Computed values

Task: estimate the r²SCAN result for RbCO2N4 (No. 15).
Answer: mean Bader basin volume V_Bader of Rb 27.2 Å³, mean Bader basin volume V_Bader of C 5.2 Å³, mean Bader basin volume V_Bader of O 15.7 Å³ and mean Bader basin volume V_Bader of N 12.1 Å³

Q: What does r²SCAN give for Fe5GeB2 (I4/mcm)?
A: The relative change in magnetic moment per unit volumetric strain, (dM/M)/(dV/V) is 0.70 and the bulk modulus of elasticity is 194 GPa.